Computed values

Crystal & Symmetry & Case & Theory & Remark & Result & observed \\
\hline
TaNb$_{2}$WSe$_{8}$ & P$\bar{6}$m2, No. 187 & - & mBEEF & - & D(E) averaged from about 0.4 eV below to about 0.4 eV above E$_{F}$ 0.545 states/eV per atom & - \\
Y$_{4}$N$_{2}$STe$_{2}$ & C2/m, No. 12 & - & DFT-HSE06 & - & theoretical band-gap energy 1.6 eV & - \\
TiZr$_{2}$Cu & P4mm, No. 99 & - & DFT-PBEsol & - & D(E) averaged from about 0.2 eV below to about 0.2 eV above E$_{F}$ 0.782 states/eV per atom; average Fermi velocity 2.329 10⁵ m/s & - \\
Ga$_{3}$AlBN$_{5}$ & R3m, No. 160 & - & PET-OMAD-S (machine-learned potential) & - & bulk modulus B 204 GPa & - \\
Ta$_{6}$V$_{2}$Au & Immm, No. 71 & - & DFT-r2SCAN & - & volume 17 Å^3/atom & - \\
carbon (C) & C2/m, No. 12 & - & SCC-DFTB (tight binding) & - & hole conductivity effective mass (directional harmonic mean) 0.709 m_e & C (diamond, Fd-3m): hole mass = 1.1 m_e (300 K) \\
ordered Ge$_{0.2}$Sn$_{0.8}$S$_{1.4}$Se$_{0.6}$ & P3m1, No. 156 & lattice parameters set to ZrSn$_{4}$S$_{7}$Se$_{3}$ values & DFT-HSE06 & - & theoretical band-gap energy 0.9 eV & - \\
Y3MnO & P4/mbm & - & PET-OMat-S (machine-learned potential) & - & C$_{44}$ 41.74 GPa; VRH Poisson's ratio 0.312; isotropic aggregate V$_{P}$ 4.592 km/s; polycrystalline transverse sound velocity 2.399 km/s; elastic-constant Debye temperature T$_{D}$ 284.5 K & - \\
MnPt$_{7}$ & I4/mmm, No. 139 & uniaxial strain ε = +1.5% along [001] & DFT-PBEsol & doubtful: the k-mesh, or the interpolation on it, may be too coarse & lattice constant a 5.502 Å; unit-cell edge length c 7.860 Å; average nearest-neighbour interatomic distance 2.751 Å; minimum first-shell coordination distance d$_{min}$ of Mn 2.751 Å; largest Mn–ligand distance in the first coordination shell 2.765 Å & - \\
Nb$_{2}$Ti$_{3}$Mo$_{4}$ & P$\bar{3}$m1, No. 164 & - & DFT-PBEsol & - & volume 16 Å^3/atom & - \\
manganous sulfide (MnS) & P4$_{2}$/mnm, No. 136 & 5 GPa & mTASK & - & net spin moment 0.0 μB per atom & - \\
Bi$_{2}$SbTe$_{3}$ & P$\bar{3}$m1, No. 164 & - & HSE03 & - & theoretical band-gap energy 0.0 eV & - \\
ZrNbS$_{4}$ & P2/m, No. 10 & - & GFN1-xTB (tight binding) & doubtful: it relaxed to a cell whose proportions differ from the given one's by over 8% & D(E) averaged from about 0.2 eV below to about 0.2 eV above E$_{F}$ 1.245 states/eV per atom & - \\
Ba$_{3}$Ta$_{2}$CrO$_{9}$ & P$\bar{3}$m1, No. 164 & ε = +2% along [0001], all other strain components zero & r²SCAN+rVV10 & - & D(E) averaged from about 0.4 eV below to about 0.4 eV above E$_{F}$ 0.150 states/eV per atom; spin polarization near the Fermi level -59.12 %; largest atomic spin magnetic moment 2.322 μB; E$_{strained}$ − E$_{unstrained}$ 5.158 meV atom⁻¹; stress along the uniaxial loading direction (positive for tension) 6.146 GPa & - \\
IrYF$_{6}$ & R$\bar{3}$, No. 148 & - & mBEEF & - & volume 15 Å^3/atom & - \\
Rh$_{5}$Pd & P$\bar{3}$m1, No. 164 & - & DFT-r2SCAN & - & D(E) averaged from about 0.2 eV below to about 0.2 eV above E$_{F}$ 1.367 states/eV per atom & - \\
Pt$_{5}$Ag$_{3}$ & Amm2, No. 38 & - & EAM (force field) & - & volume 15 Å^3/atom & - \\
ordered Cs$_{2}$AgP$_{0.5}$As$_{0.5}$ & Amm2, No. 38 & under biaxial strain of -0.8% in the (100) plane & DFT-HSE06 & - & volume 36 Å^3/atom & - \\
LuScGa$_{2}$O$_{6}$ & P$\bar{3}$, No. 147 & - & MACE-MPA-0 (machine-learned potential) & - & bulk modulus B 166 GPa & - \\
MoSTe & P6$_{3}$mc, No. 186 & - & optB88-vdW & - & shear modulus (VRH average) 32.05 GPa; VRH-averaged elastic modulus E 79.35 GPa; C$_{11}$ 161.6 GPa; C$_{12}$ 43.89 GPa; C$_{13}$ 13.59 GPa & - \\
BaMg$_{2}$Ag$_{4}$ & I4/mmm, No. 139 & - & DFT-HSE06 & - & D(E) averaged from about 0.2 eV below to about 0.2 eV above E$_{F}$ 0.230 states/eV per atom & - \\
C6H6N2O4S & Cc & - & revM06 & - & theoretical band-gap energy 5.7 eV & - \\
Hf$_{2}$FePtSb$_{2}$ & I$\bar{4}$2d, No. 122 & under biaxial strain of -2.4% in the (001) plane & DFT-HSE06 & doubtful: the k-points may have missed a band edge, or a crossing of bands & electron effective mass 1.21 m_e & - \\
V2Ni3Zn & P4/mmm & - & DFT-PBEsol & - & theoretical band-gap energy 0.0 eV & - \\